Task: estimate the HISS result for a missing Te atom in cadmium(II) telluride (CdTe) (spin-polarized, total moment 1 μB at charge state +1 and 0 μB at charge state 0) (remark: one charge is never the lowest (negative U); one vibration describes it poorly; such barriers missed their lab check, and real ones can be far lower).
Answer: classical capture barrier from the configuration-coordinate curves (electron capture at charge +1) 0.05 eV, Marcus capture barrier (electron capture at charge +1) 0.00 eV and Marcus capture barrier (hole capture at charge 0) 0.00 eV

Q: What does r2SCAN give for Se on O's site in β-Ga2O3 in C2/m (on the O site with 4 Ga neighbours at a mean 2.01 Å, net spin 1 μB at charge +5 and 0 μB at charge +4) (remark: it has rearranged away from the named sites; one charge is never the lowest (negative U); an unsure charge correction; one charge would lose its carrier to a band; the host also self-traps holes; such barriers missed their lab check, and real ones can be far lower)?
A: The classical capture barrier from the configuration-coordinate curves (hole capture at charge +4) is 0.42 eV.

Task: estimate the DD-r2SCAN result for the Sn–C complex (Sn_Hf–C_O) in monoclinic hafnium dioxide in P2₁/c (3-fold Hf-coordinated O site, mean distance 2.08 Å, total magnetic moment 1 μB for q = +1 and 2 μB for q = 0) (remark: one charge is never the lowest (negative U); the spin is unsure; one vibration describes it poorly; from an extrapolated curve; such barriers missed their lab check, and real ones can be far lower).
Answer: classical capture barrier from the configuration-coordinate curves (electron capture at charge +1) 0.28 eV and Marcus capture barrier (electron capture at charge +1) 0.00 eV

Q: What does HISS give for the Sb–C complex (Sb_Si–C_Si) in elemental silicon (Si) (spin-polarized, total moment 1 μB at charge state 0 and 0 μB at charge state -1) (remark: such barriers missed their lab check, and real ones can be far lower)?
A: The classical capture barrier from the configuration-coordinate curves (electron capture at charge 0) is 0.03 eV, the Marcus capture barrier (electron capture at charge 0) is 0.03 eV and the Marcus capture barrier (hole capture at charge -1) is 1.76 eV.

Task: estimate the HISS result for B on the N site in boron nitride (BN) in F4̄3m (spin-polarized, total moment 0 μB at charge state +2 and 1 μB at charge state +1) (remark: a lower electronic state was found; the spin is unsure; such barriers missed their lab check, and real ones can be far lower).
Answer: classical capture barrier from the configuration-coordinate curves (hole capture at charge +1) 0.04 eV and Marcus capture barrier (hole capture at charge +1) 0.05 eV

Q: What does HISS give for Ni at the Zr position in monoclinic zirconium oxide (spin-polarized, total moment 1 μB at charge state -1 and 2 μB at charge state -2) (remark: such barriers missed their lab check, and real ones can be far lower)?
A: The classical capture barrier from the configuration-coordinate curves (electron capture at charge -1) is 1.68 eV and the Marcus capture barrier (electron capture at charge -1) is 2.02 eV.

Q: What does HSE06 give for Hg at the Ti position in rutile titanium(IV) oxide (spin-polarized, total moment 1 μB at charge state +1 and 0 μB at charge state 0) (remark: one charge is never the lowest (negative U); depends on the cell's size; such barriers missed their lab check, and real ones can be far lower)?
A: The classical capture barrier from the configuration-coordinate curves (electron capture at charge +1) is 0.74 eV and the Marcus capture barrier (electron capture at charge +1) is 0.75 eV.

Q: What does HSE06 give for Tc at the Zn position in zinc monoxide (ZnO) (spin-polarized, total moment 2 μB at charge state +3 and 1 μB at charge state +2) (remark: the spin is unsure; from an extrapolated curve; such barriers missed their lab check, and real ones can be far lower)?
A: The classical capture barrier from the configuration-coordinate curves (electron capture at charge +3) is 0.04 eV.

Task: estimate the HISS result for the H–vacancy complex (Hᵢ–v_O) in hafnium zirconate (HfZrO₄) in Pc (at an O site coordinated by 1 Hf and 2 Zr (mean distance 2.11 Å), magnetic moment 0 μB in charge state -1 and 1 μB in charge state -2, metastable configuration in charge state -1) (remark: such barriers missed their lab check, and real ones can be far lower).
Answer: classical capture barrier from the configuration-coordinate curves (electron capture at charge -1) 0.01 eV and Marcus capture barrier (electron capture at charge -1) 0.02 eV

Task: estimate the HSE06 result for the H–N complex (Hᵢ–N_O) in bixbyite indium sesquioxide (spin magnetic moments of 0 and 1 μB in charge states +2 and +1, respectively, metastable in charge state +2) (remark: one charge is never the lowest (negative U); a lower electronic state was found; one vibration describes it poorly; the host also self-traps holes; such barriers missed their lab check, and real ones can be far lower).
Answer: classical capture barrier from the configuration-coordinate curves (hole capture at charge +1) 0.38 eV

Q: What does HISS give for the vacancy–Mg complex (v_Si–Mg_Si) in 4H-carborundum in P6₃mc (both defects at cubic (k) sites of the Si sublattice, net magnetic moment 0 μB at q = 0 and 1 μB at q = -1, not the lowest-energy form but a metastable one at q = -1) (remark: the same atoms are lower as another defect; the spin is unsure; may be a broken-symmetry spin state; from an extrapolated curve; such barriers missed their lab check, and real ones can be far lower)?
A: The classical capture barrier from the configuration-coordinate curves (hole capture at charge -1) is 1.43 eV.

Task: estimate the DD-r2SCAN result for a substitutional Cl dopant in cubic diamond (carbon) (spin-polarized, total moment 2 μB at charge state -1 and 1 μB at charge state -2) (remark: such barriers missed their lab check, and real ones can be far lower).
Answer: classical capture barrier from the configuration-coordinate curves (electron capture at charge -1) 0.01 eV and Marcus capture barrier (electron capture at charge -1) 0.00 eV

Task: estimate the HISS result for the H–vacancy complex (Hᵢ–v_Ga) in gallium monoarsenide (GaAs) (spin-polarized, total moment 2 μB at charge state 0 and 1 μB at charge state -1) (remark: the spin is unsure; the carrier changes its orbital on the way; from an extrapolated curve; such barriers missed their lab check, and real ones can be far lower).
Answer: classical capture barrier from the configuration-coordinate curves (hole capture at charge -1) 0.03 eV

Q: What does HSE06 give for Zn on Al's site in α-Al2O3 in R-3c (net spin 1 μB at charge 0 and 0 μB at charge -1) (remark: the carrier changes its orbital on the way; from an extrapolated curve; such barriers missed their lab check, and real ones can be far lower)?
A: The classical capture barrier from the configuration-coordinate curves (hole capture at charge -1) is 0.02 eV.

Q: What does DD-r2SCAN give for the H–N complex (Hᵢ–N_O) in indium gallium zinc oxide (InGaZnO₄) in P2/m (ordered-cation cell, O site, neighbours 2 Ga + 2 Zn, d_avg = 2.03 Å, M = 1 μB (q = +1), M = 0 μB (q = 0), metastable at q = +1) (remark: one charge is never the lowest (negative U); the pair isn't bound at some charges; the carrier changes its orbital on the way; from an extrapolated curve; such barriers missed their lab check, and real ones can be far lower)?
A: The classical capture barrier from the configuration-coordinate curves (hole capture at charge 0) is 0.01 eV.

Q: What does HSE06 give for Zn at the Cu position in cuprite (dicopper oxide) (spin-polarized, total moment 0 μB at charge state +1 and 1 μB at charge state 0) (remark: such barriers missed their lab check, and real ones can be far lower)?
A: The classical capture barrier from the configuration-coordinate curves (hole capture at charge 0) is 2.44 eV and the Marcus capture barrier (hole capture at charge 0) is 0.84 eV.